Calculations on an ordered monolayer of the sulfonic acid C4H10O3S (R-SO3H → RSO3* + ½ H2, R = butyl) on bare TiN(100) with optB88-vdW on rev-vdW-DF2 geometries (remark: this kind of calculation missed its lab check) yield a packing density with the lowest energy per molecule among 3.2, 3.74 and 4.48 of 3.20 molecules/nm². Calculations on an ordered monolayer of the thiol C6H5F9S (R-SH → RS* + ½ H2, R = 1H,1H,2H,2H-perfluorohexyl) on adsorbate-free Ru(0001) surface with BEEF-vdW on rev-vdW-DF2 geometries (remark: this kind of calculation missed its lab check) yield a packing density with the lowest energy per molecule among 2.27, 2.65 and 3.17 of 2.65 molecules/nm². Calculations on an ordered monolayer of the thiol C6H5F9S (R-SH → RS* + ½ H2, R = 1H,1H,2H,2H-perfluorohexyl) on adsorbate-free RuAl(110) with optB88-vdW on rev-vdW-DF2 geometries (remark: this kind of calculation missed its lab check; r2SCAN+rVV10's magnetism here may be an artefact) yield a packing density with the lowest energy per molecule among 2.28, 2.66 and 3.19 of 3.19 molecules/nm². With r2SCAN+rVV10 on rev-vdW-DF2 geometries, we obtain for an ordered monolayer of the alkyne C6H10 (R-C≡CH → RCC* + ½ H2, R = butyl) on bare Ta(110) (remark: this kind of calculation missed its lab check) a packing density with the lowest energy per molecule among 3.72, 4.35 and 5.21 of 4.35 molecules/nm². With optB88-vdW on rev-vdW-DF2 geometries, we obtain for an ordered monolayer of the carboxylic acid C13H23F3O2 (R-COOH → RCOO* + H*, R = 12,12,12-trifluorododecyl, H* on a surface anion) on uncoated rutile-phase TiO₂(110) (remark: this kind of calculation missed its lab check; sensitive to the slab's thickness; at one density or more, not every molecule is bonded to the surface; at one density or more, protons moved, so the layer isn't quite the equation's product) a packing density with the lowest energy per molecule among 2.61, 3.49 and 3.92 of 2.61 molecules/nm². Calculations on an ordered monolayer of the alkene C20H40 (C-H* + R-CH=CH2 → C-CH2CH2R*, R = octadecyl) on H-terminated diamond(111), with one H on each top C atom with rev-vdW-DF2 (remark: this kind of calculation missed its lab check) yield a packing density with the lowest energy per molecule among 3.65, 4.56 and 5.21 of 4.56 molecules/nm². Calculations on an ordered monolayer of the carboxylic acid C5H10O2 (R-COOH → RCOO* + ½ H2, R = butyl) on bare Ti(0001) with r2SCAN+rVV10 on rev-vdW-DF2 geometries (remark: this kind of calculation missed its lab check; r2SCAN+rVV10's magnetism here may be an artefact; at one density or more, a carboxylate has bent over, and binds through its carbon too; at one density or more, without spin, though the layer may be magnetic) yield a packing density with the lowest energy per molecule among 3.85, 4.49 and 5.39 of 3.85 molecules/nm². Calculations on an ordered monolayer of the carboxylic acid C5H10O2 (R-COOH → RCOO* + H*, R = butyl, H* on a surface anion) on adsorbate-free hexagonal-phase La₂O₃(0001) with rev-vdW-DF2 (remark: this kind of calculation missed its lab check; at one density or more, includes a rearrangement of the surface) yield a packing density with the lowest energy per molecule among 2.99, 3.74 and 4.99 of 3.74 molecules/nm². Calculations on an ordered monolayer of the phosphonic acid C2H7O3P (R-PO(OH)2 → RPO3H* + ½ H2, R = ethyl) on adsorbate-free NiAl(110) with r2SCAN+rVV10 on rev-vdW-DF2 geometries (remark: this kind of calculation missed its lab check) yield an optimal packing density in terms of energy per molecule, comparing 3.46 and 4.33 of 4.33 molecules/nm². With rev-vdW-DF2, we obtain for an ordered monolayer of the phosphonic acid C8H19O3P (R-PO(OH)2 → RPO3* + H2, R = octyl) on bare Pt(111) (remark: this kind of calculation missed its lab check) a packing density with the lowest energy per molecule among 3.75, 4.28 and 5 of 4.28 molecules/nm². With r2SCAN+rVV10 on rev-vdW-DF2 geometries, we obtain for an ordered monolayer of the thiol C12H10S (R-SH → RS* + ½ H2, R = biphenyl-4-yl) on adsorbate-free Rh(111) surface (remark: this kind of calculation missed its lab check) a packing density with the lowest energy per molecule among 3.22, 4.02 and 4.6 of 3.22 molecules/nm². With rev-vdW-DF2, we obtain for an ordered monolayer of the carboxylic acid C5H10O2 (R-COOH → RCOO* + ½ H2, R = butyl) on bare (0001) surface of θ-TaN ending in an Ta layer (remark: this kind of calculation missed its lab check; at one density or more, a carboxylate has bent over, and binds through its carbon too) a packing density with the lowest energy per molecule among 3.84, 4.48 and 5.38 of 3.84 molecules/nm². Calculations on an ordered monolayer of the alcohol C10H5F17O (R-OH → RO* + ½ H2, R = 1H,1H,2H,2H-perfluorodecyl) on adsorbate-free Ag(111) surface with BEEF-vdW on rev-vdW-DF2 geometries (remark: this kind of calculation missed its lab check) yield a packing density with the lowest energy per molecule among 2.32, 2.78 and 3.47 of 2.78 molecules/nm². Calculations on an ordered monolayer of the phosphonic acid C4H11O3P (R-PO(OH)2 → RPO3H* + H*, R = butyl, H* on a surface anion) on bare monoclinic ZrO2(001) with optB88-vdW on rev-vdW-DF2 geometries (remark: this kind of calculation missed its lab check; at one density or more, protons moved, so the layer isn't quite the equation's product; at one density or more, includes a rearrangement of the surface) yield an optimal packing density in terms of energy per molecule, comparing 2.48 and 3.73 of 2.48 molecules/nm². With optB88-vdW on rev-vdW-DF2 geometries, we obtain for an ordered monolayer of the carboxylic acid C13H10O2 (R-COOH → RCOO* + ½ H2, R = biphenyl-4-yl) on bare Co(0001) (remark: this kind of calculation missed its lab check) a packing density with the lowest energy per molecule among 3.17, 3.81 and 4.76 of 4.76 molecules/nm². With r2SCAN+rVV10 on rev-vdW-DF2 geometries, we obtain for an ordered monolayer of the alkyne C12H5F17 (R-C≡CH → RCC* + ½ H2, R = 1H,1H,2H,2H-perfluorodecyl) on adsorbate-free Au(111) surface (remark: this kind of calculation missed its lab check; without the herringbone reconstruction) a packing density with the lowest energy per molecule among 2.29, 2.75 and 3.43 of 3.43 molecules/nm². Calculations on an ordered monolayer of the thiol C12H10S (R-SH → RS* + ½ H2, R = biphenyl-4-yl) on adsorbate-free Ir(111) surface with optB88-vdW on rev-vdW-DF2 geometries (remark: this kind of calculation missed its lab check) yield a packing density with the lowest energy per molecule among 3.93, 4.49 and 5.24 of 3.93 molecules/nm². Calculations on an ordered monolayer of the thiol C12H26S (R-SH → RS* + H*, R = dodecyl, H* on a surface anion) on bare tetragonal SrTiO3(001), SrO-ended with rev-vdW-DF2 (remark: this kind of calculation missed its lab check; at one density or more, protons moved, so the layer isn't quite the equation's product) yield an optimal packing density in terms of energy per molecule, comparing 3.3 and 4.95 of 3.30 molecules/nm². With BEEF-vdW on rev-vdW-DF2 geometries, we obtain for an ordered monolayer of the thiol C4H10S (R-SH → RS* + ½ H2, R = butyl) on bare Cu(110) (remark: this kind of calculation missed its lab check; without the metal adatoms that real thiolates bind) a packing density with the lowest energy per molecule among 3.72, 4.46 and 5.58 of 4.46 molecules/nm². With optB88-vdW on rev-vdW-DF2 geometries, we obtain for an ordered monolayer of the silanetriol C4H12O3Si (O-H* + R-Si(OH)3 → O-Si(OH)2R* + H2O, R = butyl) on hydroxylated rutile SnO2(110), with 4.7 terminal OH and 4.7 bridging OH per nm² (remark: this kind of calculation missed its lab check; sensitive to the slab's thickness; the silanes aren't cross-linked; at one density or more, includes a rearrangement of the surface) an optimal packing density in terms of energy per molecule, comparing 3.11 and 4.66 of 3.11 molecules/nm². With optB88-vdW on rev-vdW-DF2 geometries, we obtain for an ordered monolayer of the carboxylic acid C5H10O2 (R-COOH → RCOO* + H*, R = butyl, H* on a surface anion) on bare β-Ga₂O₃(010) (remark: this kind of calculation missed its lab check) a packing density with the lowest energy per molecule among 1.46, 2.91 and 4.37 of 1.46 molecules/nm². Calculations on an ordered monolayer of the alkyne C12H5F17 (Si-H* + R-C≡CH → Si-CH=CHR*, R = 1H,1H,2H,2H-perfluorodecyl) on Si(110):H (1 H per topmost Si) with BEEF-vdW on rev-vdW-DF2 geometries (remark: this kind of calculation missed its lab check) yield an optimal packing density in terms of energy per molecule, comparing 2.39 and 3.19 of 2.39 molecules/nm². With optB88-vdW on rev-vdW-DF2 geometries, we obtain for an ordered monolayer of the phosphonic acid C12H27O3P (R-PO(OH)2 → RPO3H* + ½ H2, R = dodecyl) on adsorbate-free Re(0001) surface (remark: this kind of calculation missed its lab check) a packing density with the lowest energy per molecule among 3.81, 4.36 and 5.08 of 4.36 molecules/nm².